First-principles data

formula  system  method  electron band mass [m₀]  lab value
4H-silicon carbide  +3% [0001] uniaxial strain  GGA-PBE  0.35  unstrained SiC (4H, P63mc): electron mass 0.36 m_e (300 K)